First-principles data

* Ni(dmap)2 + CH3 → Ni(CH3N(CH3)CH2C(CH3)O)(dmap) + CH4 in the gas phase, dmap: 1-dimethylamino-2-propoxide: PBE0-D3(BJ)//ωB97X-D3(BJ) (remark: the same calculation in ωB97M-V missed its lab check on transition metals' reaction enthalpies) heat of reaction ΔH at 298 K -95.7 kJ mol⁻¹
* α-cristobalite SiO2(101) surface with 4.9 single silanol groups per nm², band of the bend of OH bonded to Si (mixed with the Si-O stretch of OH bonded to Si; motion of the slab's own bonds; one mode per cell) at the reacting site before the step O-H* + BCl3 → O-BCl2* + HCl, cell area 1.6 nm²: r²SCAN+rVV10 (remark: such values missed their lab check in r2SCAN+rVV10) vibrational frequency in the harmonic approximation 983 cm^-1
* zincblende ZnS(110) surface with one H2S adsorbed per surface Zn atom and 1/3 of the molecules dissociated to SH + H, band of the Zn-S stretch of SH bonded to Hf and Zn (mixed with the antisymmetric Hf-Cl stretch of Cl bonded to Hf; 2 modes per cell) at the reacting site after the step S-H* + HfCl4 → S-HfCl3* + HCl, cell area 1.2 nm²: r²SCAN+rVV10 (remark: the product may have lower forms) average interatomic distance in the bonds that stretch 2.313 Å, longitudinal interatomic force constant (Cartesian IFC) of the bond 4.9 eV/Å², portion of the band attributable to the stated motion 53 %
* In-Zn-O in the amorphous phase (In:Zn at. ratio 1:3), O atom (bonded to 2 In and 2 Zn; 3.15 Å from the defect) at an O vacancy (charge +2; the missing O was bonded to 1 In and 3 Zn; nearest metals Zn at 2.3 Å, Zn at 2.3 Å, Zn at 2.5 Å, In at 2.5 Å and Zn at 3.1 Å): HSE06 on r²SCAN geometries (remark: such values missed their lab check; a learned potential made the glass; includes a lasting rearrangement of the glass) NQCC C_Q for ¹⁷O 1.73 MHz
* Ca+Hf co-substituted rocksalt Al0.75Sc0.25N (cation-site fractions: 4.17% Ca, 4.17% Hf), stress-free, Al32Sc12Hf2Ca2N48 SQS supercell, one configuration: r²SCAN (remark: not checked against measurements) a 4.239 Å
* reaction Ru(CH3NC(CH3)NCH2)(Me-amd)* → Ru(Me-amd)* + CH3NC(CH3)NCH2* on Ru(10-15), Me-amd: N,N'-dimethylacetamidinate: optB88-vdW//rev-vdW-DF2 (remark: the same calculation in rev-vdW-DF2 missed its lab check) forward barrier E_a,fwd, referenced to the adsorbed reactant 0.19 eV
* gas-phase dissociation Co(vtms)(CO)2(NO) → Co(CO)2(NO) + SiMe3(vinyl), vtms: vinyltrimethylsilane: r²SCAN-D4//ωB97X-D3(BJ) (remark: not checked against measurements) 0 K bond dissociation energy 1.50 eV
* amorphous-phase Ga2O3, O atom (bonded to 3 Ga; 3.56 Å from the defect) at interstitial H (charge +1; as a hydroxyl; nearest metals Ga at 2.5 Å, Ga at 2.5 Å, Ga at 2.6 Å, Ga at 2.8 Å and Ga at 2.8 Å): r²SCAN (remark: not checked against measurements; a learned potential made the glass; without the cell's charged background, about 0.2 eV higher per unit of positive charge; with the core hole its sign may differ) initial-state oxygen 1s core-electron binding energy minus its mean value in the film without defects -0.17 eV, initial-state chemical shift of the O 1s XPS binding energy from the same atom's defect-free value -0.01 eV
* InAlP2 in the P-4m2 structure with 12.5% Si occupancy of the In sublattice (1.4×10²¹ cm⁻³), long-range-ordered alloy, regularly spaced neutral dopants, constrained to the pristine r2SCAN cell, no SO coupling: HSE06 on r²SCAN geometries (remark: not checked against measurements) conduction valley energy at k = 0.21·Z (from Γ) relative to the CBM in the undoped host 0.135 eV, doped-minus-undoped energy of the conduction valley at 0.21 of the way from Γ to Z relative to the conduction band edge -0.001 eV, energy of the R conduction valley above the CBM, undoped host 0.323 eV, Δ(E_R − E_CBM) of the conduction valley at R on doping -0.090 eV
* regular Si atom (as a self-trapping site) near the interface of La-doped HfO2/SiO2 on Si(001), a-HfO2 region, 0.3 Å from interface 3 (second interface of SiO2 with HfO2), 5-fold coordinated to O: TASK (remark: one site in one model; shallow levels aren't counted; a lower state of another sort isn't counted) stable charge state throughout the Si band gap 0.00 e
* reaction Mo(CH2CHCH2)Cp(CO)* → Mo(CH2CHCH2)(Cp)* + CO* on Mo(321): harmonic transition-state theory on rev-vdW-DF2 (remark: this method missed its lab check on barriers; an adsorbate's ring lies on the surface, and has nearly left its metal; the barrier may be too low, as DFT didn't follow the whole path) 200 °C forward rate constant, log10(k/s⁻¹) 5.7, 300 °C forward rate constant, log10(k/s⁻¹) 7.0, 400 °C forward rate constant, log10(k/s⁻¹) 8.0
* elementary step SiI3N(C(CH3)(NCH(CH3)2))(CH(CH3)2)(ads) → SiI2N(C(CH3)(NCH(CH3)2))(CH(CH3)2)(ads) + I(ads) on NiSi(010) with Ni/Si termination, indexed with axes b < a < c: rev-vdW-DF2 (remark: this method missed its lab check; the surface itself rearranges; a lower, chelated state may have been missed) forward barrier E_a,fwd, referenced to the adsorbed reactant 0.21 eV
* gaseous MnCp(CO)2(NCMe)⁺, doublet, cation of: (acetonitrile)dicarbonyl(cyclopentadienyl)manganese: r²SCAN-D4//ωB97X-D3(BJ) electronic energy of the sextet relative to the doublet 1.58 eV
* 3C-SiC (F-43m), interstitial C, 3C polytype, charge 0, D2d symmetry: r²SCAN (remark: the ground state's spin is unsure) C–C bond length at the defect 1.375 Å, net integrated spin magnetization 2 μ_B
* Al(CH3)2Cl2* → Al(CH3)2Cl* + Cl* on the Al-terminated D0₂₃ ZrAl3(110) surface: harmonic transition-state theory on rev-vdW-DF2 (remark: this method missed its lab check on barriers) 200 °C forward rate constant, log10(k/s⁻¹) 7.5, 300 °C forward rate constant, log10(k/s⁻¹) 8.4, 400 °C forward rate constant, log10(k/s⁻¹) 9.0, log10 of the reverse rate coefficient in s⁻¹ per surface site at 300 °C, for unit coverages of the reacting species 5.5
* fluorinated bixbyite In2O3(111) with a bridging fluorine density of 3.4 × 10¹⁴ cm⁻², F atom (in C5HF6O2; bonded to C; one of 6 alike) of reacted hexafluoroacetylacetone (enol) (split into C5HF6O2 (on In) and H (on O)), adsorption density 0.56 nm⁻²: r²SCAN ΔSCF on r²SCAN+rVV10 geometries (remark: its lab check passed, but had no case like this; other products may be lower) E_B(F 1s) (adsorbate-free surface E_vac = 0, calibrated to one experimental line) 693.61 eV
* MgO (Fm-3m, cubic), Fe_i defect, q = +3, S = 5/2, without phonon–carrier scattering, n_def = 1×10²⁰ cm⁻³: HSE06 (partly with r²SCAN force constants) + T-matrix and Boltzmann transport (remark: the same calculation in r2SCAN missed its lab check on dopants that give free carriers; the defect's scattering is probably a little low; leaves out scattering by the defect's spin or reorientation) lattice thermal conductivity at 300 K with a boundary scattering length of 20 nm 13.1 W/m-K, lattice thermal conductivity at 300 K with a boundary scattering length of 100 nm 18.2 W/m-K, lattice thermal conductivity at 300 K with a boundary scattering length of 1000 nm 22.7 W/m-K
* V_Si near the SiO2/Si(111) interface, 4.7 Å on the Si side of interface 2, site bonded to 4 Si atoms: TASK (remark: one site in one model; one charge is only metastable; a nearby site is lower; a lower state of another sort isn't counted; includes a wider rearrangement of the stack; its rebonding leaves an atom further out short of a bond; not converged with the cell's size; the same calculation in HSE06 missed its lab check) thermodynamic charge-state transition energy (+2/+1) from the top of the silicon valence band -0.73 eV
* gas-phase ligand exchange MoH2(EtCp)2 + Zn(C2H5)2 → MoH(C2H5)(EtCp)2 + ZnH(C2H5): PBE0-D3(BJ)//ωB97X-D3(BJ) (remark: not checked against measurements) ΔH‡ (298 K, singlet path, vs. separated reactants) 180.0 kJ mol⁻¹
* otherwise bare Ge(001)-(2×1) strained −1.5% in plane, reaction GeH3* → GeH2* + H* (decomposition of an adsorbed fragment; the group's H moves to a surface Ge atom that is three or more bonds from its site) at the two atoms of one dimer (Ge-GeH3 and Ge-H), 2.48 nm² surface cell: r²SCAN+rVV10 zero-point energy difference between transition state and initial state -0.09 eV
* wurtzite GaN (P63mc), interstitial Mo, charge +1, spin 1/2, about C3v symmetry, nucleus: Ga with 4 N at 1.92 to 2.00 Å and 1 Mo at 2.69 Å, 2.69 Å from the atom with the most spin, mean of 3 alike: HSE06 N↑ − N↓ in the atom's Voronoi cell 0.005 electrons, PAW-sphere p spin population of the atom -0.002 electrons, d-projected spin magnetization within the atom's PAW sphere 0.002 electrons
* initially bare cubic TaN(100), then modified (N replaced by O: 1.3 per nm²), recoil ejection of O from the surface, outermost O atom with 1 O-Ta bond to the surface, recoil along the outward surface normal, 0.77 nm² cell, 0 K: PBEsol on r²SCAN geometries (remark: not checked against measurements; may be of another electronic state than r2SCAN's) neutral O removal energy at frozen geometry 9.23 eV
* polar Pca2₁ phase of HfO2 with 3.12 cat.% Sr and 3.12 cat.% Mo, 0 GPa, Hf30SrMoO64 quasirandom supercell, single configuration, single domain, 1-axis on the long axis, 3-axis on the polarization vector as defined from cubic fluorite: r²SCAN+rVV10 (remark: not checked against measurements) e33 -1.54 C/m², e31 -2.20 C/m², e32 -1.62 C/m², e15 -0.29 C/m², e24 0.69 C/m²
* fluorinated monoclinic HfO2(-111), with 18.3 F per nm², surface Hf atom (bonded to 5 F and 2 O, and to C of the adsorbate; 0.8 Å below the adsorbate-free surface's top heavy atom) beside intact adsorbed MgCp2, coverage 0.76 per nm²: PBEsol ΔSCF on r²SCAN+rVV10 geometries (remark: its lab check passed, but had no case like this; the surface is metastable, as it has a lower form; partly dissociated, with a bond stretched by over 18%; its calibration, in a metal, may not carry over; a bond of the surface opens; less sure, as electrons probably drifted into a level that the hole pulls down; less sure for a transition metal in a compound) E_B(Hf 4f7/2) (adsorbate-free surface E_vac = 0, calibrated to one experimental line) 24.76 eV